Calculated properties

rev-vdW-DF2//r2SCAN+rVV10 run on α-cristobalite SiO2(101) with 4.9 single silanols per nm², reaction O-H* + Si3H8 → O-SiH2(SiH3)* + SiH4 (first ligand exchange), 1.63 nm² cell (remark: r2SCAN+rVV10 missed its lab check on barriers) finished: barrier height ΔE‡ referenced to the adsorbed reactant state = 1.73 eV, energy of the transition state with respect to the infinitely separated reactants = 1.26 eV, reverse barrier from the adsorbed products = 2.37 eV, overall energy barrier including desorption (largest rise from any state to a subsequent one) = 1.73 eV